β-Si3N4 in P63/m, started as P63; PET-OMat-S (machine-learned potential); E − E(P63/m): 0.00 meV/atom